DFT results

The point defect Cl(S) in Ge1 S1 Sc2 in No. 166 (substituted fraction x = 1/7) was studied in r²SCAN, where its mean density of states in a window of roughly ±0.4 eV centred on E_F equals 0.224 states/eV per atom.